Simulation summary

HSE03 predicts that the (010) surface of SnGe2SeTe2 [Cm] (8.4 Å film) has an ionisation energy of 4.66 eV.
PBEsol gives a (010)-oriented film of Ag2RbCl3 (about 8 Å thick (on the ordered crystal's own axes), with Au for the outermost Ag) an ionisation energy of 5.09 eV.
r2SCAN+D3(BJ) gives a sheet of Mo3S3SeTe2 [Cm] (1 layer) (remark: doubtful) an ionisation energy of 5.02 eV.
PBEsol predicts that a palladium(II) metaarsenate(11-20) slab [No. 162] (7.4 Å film) has an ionisation energy of 6.53 eV.